amorphous gallium zinc oxide (Ga:Zn = 1:2 in atomic ratio) with interstitial hydrogen by HSE06 (remark: a learned potential made the glass; not checked against measurements; in r2SCAN it would probably ionise first at some sites; a larger cell would probably lower r2SCAN's barrier at some sites) → standard deviation over sites of the lowest single-hop barrier, charge -1, from H on metal to a hydroxyl 0.37 eV
interstitial H in amorphous InGaZnO4 by HSE06 (relaxed in HSE06) (remark: a learned potential made the glass; not checked against measurements; only 19 of 64 sites gave a value; in r2SCAN it would probably ionise first at some sites; a larger cell would probably lower r2SCAN's barrier at most sites) → standard deviation over sites of the lowest single-hop barrier, charge -1, from H on metal to a hydroxyl 0.38 eV
amorphous indium gallium oxide (In:Ga = 2:1 in atomic ratio) with interstitial hydrogen by DD-PBE0 (remark: a learned potential made the glass; not checked against measurements; only 12 of 32 sites gave a value; in r2SCAN it would probably ionise first at some sites; a larger cell would probably lower r2SCAN's barrier at most sites) → standard deviation over sites of the lowest single-hop barrier, charge -1, from H on metal to a hydroxyl 0.54 eV